First-principles data

| Compound | Symmetry | System | Functional | Remark | Result | experimental value |
|---|---|---|---|---|---|---|
| LaTiGe2 | #63 | - | PBEsol | - | length of lattice vector a 4.196 angstrom; b-axis lattice constant 19.31 angstrom; length of lattice vector c 4.149 angstrom; crystallographic density Dx 6.562 g/cm³; average nearest-neighbor distance 2.710 angstrom; min. internuclear distance 2.485 angstrom | - |
| MnCo(11-20) | #187 | 4.9 Å film | PBEsol | doubtful | work function φ 4.56 eV | - |
| B3NP2 | Imm2 | (100) surface, 6.0 Å film | r²SCAN | - | γ_surf 1.24 J/m^2 | - |
| Hf2Zr2N3 | #160 | - | r2SCAN+rVV10 | - | mean density of states in a window of roughly ±0.2 eV centred on EF 0.618 states/eV per atom | - |
| GaB2N3 | Imm2 | O substituting for N (3-fold site), 1 in 15 | r²SCAN | - | length of lattice vector a 2.766 angstrom; b-axis lattice constant 8.259 angstrom; length of lattice vector c 3.969 angstrom; relative change in volume per atom 1.243 % | - |
| Bi4Sb2Te7S2 | - | nanosheet | PBEsol | - | electron band mass 0.11 mₑ | - |
| Sn5S2Se3(11-20) | #166 | 6.3 Å film | PBE | - | E_vac − E_VBM 4.49 eV | - |
| dhcp aluminum(0001) | - | 11.6 Å film | CHGNet 0.3.0 (machine-learned potential) | - | γ_surf 0.37 J/m^2 | Al (fcc, Fm-3m): mean surface energy = 1.169 J/m² (polycrystal, ultrasonic measurement) |
| ZrTiSi2 | P21/m | (010) surface, 5.5 Å film | PBEsol | - | mean density of states in a window of roughly ±0.2 eV centred on EF 0.548 states/eV per atom | - |
| Ga3AlSb4 | #25 | - | r²SCAN | - | length of lattice vector a 4.346 angstrom; b-axis lattice constant 8.692 angstrom; length of lattice vector c 6.146 angstrom | - |
| Ga2AlB2N5 | #44 | - | r²SCAN | - | calculated widest band gap in the vicinity of the Fermi level 3.402 eV; calculated energy separation between the highest filled and lowest empty states 3.402 eV | - |
| Ni4GeSi(010) | #31 | 15.0 Å film | BLYP | - | work function φ 4.11 eV | - |
| WCr2P3(11-20) | #187 | 7.8 Å film | PBEsol | doubtful | average nearest-neighbor distance 2.288 angstrom; distance between the top and bottom atomic planes of the slab 6.582 angstrom; min. internuclear distance 2.218 angstrom | - |
| cubic strontium disilicide(001) | - | 9.8 Å film | r²SCAN | - | distance between the top and bottom atomic planes of the slab 8.541 angstrom | - |
| Al2NP(11-20) | #156 | 6.9 Å film | PBEsol | - | γ_surf 0.47 J/m^2 | - |
| yttrium fluoride (YF3) | #164 | (10-10) face, 17.0 Å film | PBEsol | - | E_vac − E_VBM 8.97 eV | - |